formula & symmetry & functional & formation energy [eV per atom] \\
\hline
triclinic CuIBr3 & P-1 & r2SCAN+rVV10 & -0.21 \\
monoclinic C16H14N2OS & P2_1 & r2SCAN+rVV10 & 0.00 \\
orthorhombic Y4Sb3Te & Pmmm & r2SCAN+rVV10 & -1.49 \\
tetragonal Zn4MnTe4Se & I-4 & r2SCAN+rVV10 & -0.57 \\
CaPbGeO5 & C2/c & r2SCAN & -1.94 \\
monoclinic Cu11Ga9 & C2/m & r2SCAN & -0.11 \\
TlPdH2Cl8 & P-1 & r2SCAN+rVV10 & -0.71 \\
tetragonal Fe2Ge & I4/mmm & r2SCAN & 0.02 \\